{"formula": "Si-I", "case": "Zr in an interstitial position, charge +1, spin 3/2, about Td symmetry, nucleus: Si with 4 Si at 2.34 to 2.36 Å, 4.54 Å from the atom with the most spin, mean of 12 alike", "xc": "PBEsol on HSE06 geometries", "remark": "the isotropic part lacks core polarization", "Fermi-contact hyperfine coupling a for silicon-29 [MHz]": -6.11, "axial spin-dipolar term b of the ²⁹Si A-tensor (A∥ = a_iso + 2b) [MHz]": -0.10}
{"formula": "4H-SiC", "case": "substitutional Cl impurity at the C site complexed with the C vacancy, 4H polytype, charge +2, spin 1/2, on the quasi-cubic site of C and the quasi-cubic site of C, about C1 symmetry, nucleus: Si with 2 C at 2.01 to 2.04 Å and 3 Si at 2.30 to 2.65 Å, 2.65 Å from the atom with the most spin", "xc": "DD-PBE0 on HSE06 geometries", "remark": "the isotropic part lacks core polarization", "Fermi-contact hyperfine coupling a for silicon-29 [MHz]": 67.1, "axial spin-dipolar term b of the ²⁹Si A-tensor (A∥ = a_iso + 2b) [MHz]": -8.49}